Calculated properties

| Compound | Space group | Functional | Result |
|---|---|---|---|
| SrZnSn | P63/mmc | DFT (r2SCAN) | states at Fermi level with spin-orbit coupling 0.25 per eV per atom |
| LaPd₁₂Bi₃ | P4/mmm, no. 123 | DFT (r2SCAN) | states at Fermi level with spin-orbit coupling 0.47 per eV per atom |
| V₆Sn₂C | P6̄2m, no. 189 | DFT (r2SCAN) | states at Fermi level with spin-orbit coupling 0.44 per eV per atom |
| TaNb6Mo5 | Cmmm | DFT (r2SCAN) | states at Fermi level with spin-orbit coupling 0.65 per eV per atom |
| Sr₃CuSn₃ | C2/m, no. 12 | DFT (r2SCAN) | states at Fermi level with spin-orbit coupling 0.29 per eV per atom |
| Sc₅Ga₂Sn₂ | Cmce, no. 64 | DFT (r2SCAN) | states at Fermi level with spin-orbit coupling 0.51 per eV per atom |
| CuInZrTe₃ | P2₁/m, no. 11 | r2SCAN+rVV10 | states at Fermi level with spin-orbit coupling 0.03 per eV per atom |
| AgInPoSe | I2₁2₁2₁, no. 24 | r2SCAN+rVV10 | states at Fermi level with spin-orbit coupling 0.002 per eV per atom |
| LaPdPt₄ | P6̄m2, no. 187 | DFT (r2SCAN) | states at Fermi level with spin-orbit coupling 0.65 per eV per atom |
| RuIrSb6 | C2/m | r2SCAN+rVV10 | states at Fermi level with spin-orbit coupling 0.60 per eV per atom |
| Sc₅PtAu₄ | P4/mmm, no. 123 | DFT (r2SCAN) | states at Fermi level with spin-orbit coupling 0.58 per eV per atom |
| Hf2ZrAlN | Cmcm | DFT (r2SCAN) | states at Fermi level with spin-orbit coupling 0.47 per eV per atom; cohesive energy with spin-orbit coupling 6.27 eV/atom |
| Ta₄WS₈ | P6₃/mmc, no. 194 | DFT (r2SCAN) | states at Fermi level with spin-orbit coupling 0.10 per eV per atom; cohesive energy with spin-orbit coupling 5.82 eV/atom |
| Rh₂SnSb | Pmc2₁, no. 26 | DFT (r2SCAN) | states at Fermi level with spin-orbit coupling 0.18 per eV per atom |
| YSc₂HfRh₄ | R3̄m, no. 166 | DFT (r2SCAN) | states at Fermi level with spin-orbit coupling 0.61 per eV per atom; cohesive energy with spin-orbit coupling 5.87 eV/atom |
| Y2ScIr2 | P4/mbm | DFT (r2SCAN) | states at Fermi level with spin-orbit coupling 0.53 per eV per atom; cohesive energy with spin-orbit coupling 5.79 eV/atom |